Calculations on the reaction Si-C + HCl → Si-Cl + H-C of one molecule with one Si-C bond in non-crystalline silicon oxycarbide containing 9 atom % C but no H (simulation cell Si42C10O64) (at one 1.89 Å bond picked as typical, with the attacked Si bonded to 2 O and 2 C, and the leaving C to 4 Si at angles of 82°, 112° and 120° to the bond, with the molecule beside it, before it reacts) with r2SCAN+rVV10 (remark: the glass is a bond-switching model) yield a distance from the attacked Si to the leaving C of 1.89 Å, a distance from the attacked Si to the molecule's Cl of 6.08 Å, a distance from the molecule's Cl to the transferred H of 1.29 Å and a distance from the leaving C to the transferred H of 5.50 Å.